DFT results

compound  symmetry  functional  result
LaRhSn  Pnma  r2SCAN  maximum ρλ over the transport axes 43.3 ×10⁻¹⁶ Ω m²
Rh5ZnAl4  P4/mmm  r2SCAN  V/N 13.2 Å³/atom
YRuGa2  P21/m  r2SCAN  intraband plasma frequency 3.48 eV; root-mean-square Fermi velocity 4.17 ×10⁵ m/s; figure of merit ρ<sub>0λ</sub> 17.8 ×10⁻¹⁶ Ω m²; ω<sub>p</sub>,min 3.01 eV; highest plasma frequency ω<sub>p</sub> in any direction 4.18 eV; resistivity scaling figure of merit ρλ for the best axis 12.2 ×10⁻¹⁶ Ω m²
ScRh<sub>2</sub>Ge (scandium rhodium germanide)  P4/mmm, No. 123  r2SCAN  electric field gradient (EFG) V<sub>zz</sub> at germanium nuclei 3.41 ×10²¹ V/m²; Ge quadrupolar asymmetry parameter η<sub>Q</sub> 0.00; magnitude of the Ge quadrupole coupling constant 16.2 MHz; highest Ge NQR frequency 2.70 MHz